| crystal | system | theory | remark | result |
|---|---|---|---|---|
| clean InP(001)-2×4 with mixed dimers | neutral O atom on P's site, 2.77 nm² cell | r2SCAN+rVV10 | - | Bader charge of O in the second subsurface layer -1.27 e; oxygen Bader charge, fifth atomic layer -1.27 e; Bader charge of the O atom (in the seventh atomic layer) -1.27 e |
| (2×2) reconstruction of clean GaAs(111)A | neutral O atom on As's site, 1.66 nm² supercell | r2SCAN+rVV10 | includes a rearrangement of the surface | Bader charge of the O atom (in the second atomic layer (a fourfold site)) -1.30 e; Bader charge of the O atom (in the second atomic layer (a threefold site)) -1.29 e; O Bader charge (4th atomic layer) -1.29 e |